DFT results

W on Al's site in alpha-Al2O3 (R-3c) (in its lowest form at each charge) was studied in DFT-HSE06 (remark: not checked against measurements), where its charge-state transition level (2+/+) referenced to the VBM equals 3.16 eV, its pressure dependence of the (+2/+1) level above E<sub>V</sub>, d(E<sub>T</sub> − E<sub>V</sub>)/dP equals -4 meV/GPa and its d[E<sub>C</sub> − ε(+2/+1)]/dP equals 55 meV/GPa.
Bis(ethylcyclopentadienyl)ruthenium adsorbed on a full inhibitor layer of trimethoxy(propyl)silane (bound by Si(nPr)(OMe)3 + H* → SiC5H13O2* + CH4O; 2.8 per nm²) on a-SiO<sub>2</sub> with an OH site density of 4.1 sites/nm² (supercell area 1.45 nm², p<sub>gas</sub> = 10 Pa) was studied in transition-state theory on optB88-vdW//r2SCAN+rVV10 (remark: not checked against measurements; one patch of a glass that a learned potential made; the slab has a lower form; with estimated vibrations), where its log10 θ<sub>eq</sub> of the intact molecule at 250 °C, neglecting reactions equals -6.9.
Within unimolecular rate theory on PBE0-D3(BJ), gaseous Hdmap (10 Pa in 100 Pa of N2, Hdmap: 1-dimethylamino-2-propanol) (remark: the same calculation in ωB97M-V missed its lab check on main-group rates; faster routes may be missing) is found to have a common logarithm of the upper bound to the total one-step unimolecular thermal decomposition rate in s⁻¹ at 100 °C of -23.0, a common logarithm of the upper bound to the total one-step unimolecular thermal decomposition rate in s⁻¹ at 200 °C of -13.7, a common logarithm of the upper bound to the total one-step unimolecular thermal decomposition rate in s⁻¹ at 300 °C of -7.6, a common logarithm of the upper bound to the total one-step unimolecular thermal decomposition rate in s⁻¹ at 400 °C of -3.3 and a lower-limit temperature for total one-step unimolecular decomposition at 0.01 s⁻¹ of 440 °C.
an isolated neutral Na–Ir atom pair (lowest-energy state found, separate α and β spatial orbitals) was studied in scalar-relativistic r2SCAN, where its net number of unpaired electrons at 0.25 Å equals 0.00, its net number of unpaired electrons at 0.3 Å equals 0.00, its net number of unpaired electrons at 0.35 Å equals 0.00, its net number of unpaired electrons at 0.4 Å equals 0.00, its net number of unpaired electrons at 0.45 Å equals 0.00 and its net number of unpaired electrons at 0.5 Å equals 0.00.
Within LAK with a full core hole on r2SCAN geometries, an O atom (neighbours Ga at 1.88 Å (which has 4 O), Zn at 1.98 Å (4 O), Zn at 2.10 Å (4 O), In at 2.25 Å (5 O)) in amorphous 1:3:6 indium-gallium-zinc oxide (quenched, defect-free, sample ID 2, 1 eV broadening applied, energy calibrant: measured ZnO peak) (remark: such values missed their lab check; a learned potential made the glass) is found to have an onset energy of the oxygen K-edge NEXAFS spectrum at the 0.25 Mb level of 532.29 eV, an O K-edge absorption centroid position in the 528–548 eV window of 538.28 eV, an O K-edge XANES peak energy (peak 1 of 3) of 533.9 eV, an O K-edge absorption peak energy (2nd of 3 peaks) of 537.2 eV and a hν at O K-edge XAS peak 3 of 3 of 542.5 eV.
Within transition-state theory on r2SCAN+rVV10, the reaction [CO2]H* + RuO4 → [CO2]ORuO2(OH)* at a full inhibitor layer of HCOOH (bound by HCOOH → CHO2* + ½ H2; 7.6 per nm²) on clean ruthenium (0001) surface (supercell area 1.57 nm², p<sub>gas</sub> = 10 Pa) (remark: not checked against measurements; with estimated vibrations) is found to have a log10 of the site-normalized net reaction rate in s⁻¹ at 150 °C, with competing channels neglected of 0.6, a log10 of the site-normalized net reaction rate in s⁻¹ at 250 °C, with competing channels neglected of 3.0 and a log10 of the site-normalized net reaction rate in s⁻¹ at 350 °C, with competing channels neglected of 3.7.
the formation of the SiF(OH)⁺/O⁻ ion pair in electron collisions with free SiOF(OH) molecules was studied in B2GP-PLYP-D3(BJ)//ωB97X-D3(BJ) (remark: not checked against measurements), where its minimum energy thermochemically required for the reaction at 0 K equals 13.87 eV.
Within rev-vdW-DF2, the dissociation of cyclo[CCH<sub>2</sub>CHCHCHCHCHCH]* into cyclo[CCH<sub>2</sub>CCHCHCHCHCH]* and H* on the Si-terminated PtSi(011) surface (axes b < a < c) is found to have a C-H bond length in the transition state (breaking bond) of 1.76 Å, a modulus of the imaginary harmonic frequency of the transition structure on a rigid slab of 745 cm⁻¹, a q<sub>ads</sub>(TS), net Bader charge of -1.23 e and a ZPE correction to the forward barrier of -0.18 eV.